We ran rev-vdW-DF2 on the conversion of cyclo[CH(SiH3)CHCHCHCH]* to cyclo[CH(SiH2)CHCHCHCH]* + H* over IrSi(011) (Si-terminated, axes chosen so that b < a < c) (remark: this method missed its lab check; it probably has a faster way to split; DFT didn't follow the whole path) and found that its activation barrier from the adsorbed reactant is 0.79 eV and its energy of the transition state relative to the gas-phase reactant is -0.91 eV. When the reaction TiCp(NH)Cl* → TiCpCl* + NH* on N/Ti-terminated TiN(100) is calculated with rev-vdW-DF2, the Ti-N distance in the transition state (breaking bond) is 2.98 Å, the magnitude of the transition state's imaginary frequency (rigid slab) is 122 cm-1, the net Bader charge on the adsorbate in the transition state is -0.77 e and the zero-point correction to the forward barrier is -0.04 eV. When Se_O in baddeleyite-type HfO2 (in its lowest form at each charge) is calculated with DD-r²SCAN (remark: the supercell may bias an open shell's anisotropy; not checked against measurements), the slope of the formation energy with tensile biaxial strain in the (001) plane (charge -1, Fermi level at the valence band top) is -376 meV/% and the slope of the formation energy with tensile strain under uniaxial stress along [100] (charge -1, Fermi level at the valence band top) is -94 meV/%. We ran transition-state theory on optB88-vdW//r²SCAN+rVV10 (no better than guessing on published processes) on the initial uptake of HfCl4 after the inhibitor aniline (100 Pa; a layer with a one-molecule gap in each cell wherever it stays) on bare Mo(110) versus amorphous SiO2 with 4.1 OH per nm² (precursor at 10 Pa) (remark: r2SCAN+rVV10 missed its lab check on sticking probabilities; first steps on ideal surfaces, not a film's selectivity; one patch of a glass that a learned potential made; the slab has a lower form; this approach missed its lab check on selectivity; uptake on Mo(110) may be too high) and found that its log10 of the uptake rate on Mo(110) over that on SiO2 (150 °C) is 0.0, its log10 of the uptake rate on Mo(110) over that on SiO2 (250 °C) is 0.0 and its log10 of the uptake rate on Mo(110) over that on SiO2 (350 °C) is 0.1. When CF2 adsorbed on amorphous Si2N2O with 1.7 NH2, 3.4 OH and 3.4 NH per nm² (coverage 0.85 per nm², intact) is calculated with rev-vdW-DF2//r²SCAN+rVV10 (remark: not checked against measurements; one small patch, and a learned potential made the glass; the surface is metastable, as it has a lower form; at best metastable, as a reacted form is lower in r2SCAN+rVV10), the adsorption energy (negative if bound) is -0.81 eV. We ran optB88-vdW//rev-vdW-DF2 on the reaction Mo(C6H6)2(g) + 2 SiH3CH3(g) → MoSi2(s) + 2 C6H6(g) + C2H2(g) + 5 H2(g) (remark: this method missed its lab check, putting depositions too far uphill) and found that its electronic reaction energy is 0.97 eV, its reaction free energy with each gas at 1 bar (200 °C) is -2.39 eV, its reaction free energy with each gas at 1 bar (300 °C) is -2.98 eV and its reaction free energy with each gas at 1 bar (400 °C) is -3.58 eV. We ran transition-state theory on HSE06-D3(BJ)//r²SCAN+rVV10 on the reaction N-H* + Hf(NMe2)4 → N-Hf(NMe2)3* + HNMe2 (Hf(NMe2)4 = tetrakis(dimethylamido)hafnium) at a full inhibitor layer of butyltrihydroxysilane (bound by Si(nBu)(OH)3 + NH2* → SiC4H11O3* + NH3; 3.4 per nm²), less one molecule per cell, on a-Si3N4 surface bearing 4.3 NH2 groups and 4.3 NH groups per nm² (1.16 nm² cell, gas at 10 Pa) (remark: not checked against measurements; an unconfirmed saddle; its edge-sharing tetrahedra may be unusually reactive; one patch of a glass that a learned potential made; the reference layer relaxed to a lower form; the separated products may be too high; the slab has a lower form; with estimated vibrations) and found that its log10 of the net rate per site in s⁻¹, ignoring competing reactions (150 °C) is -10.5, its log10 of the net rate per site in s⁻¹, ignoring competing reactions (250 °C) is -9.7 and its log10 of the net rate per site in s⁻¹, ignoring competing reactions (350 °C) is -9.2. We ran ωB97X-D3(BJ) on gaseous GeHI (name: iodogermylene) and found that its Ge-H distance is 1.587 Å, its Ge-I distance is 2.512 Å and its H-Ge-I angle is 93 degrees.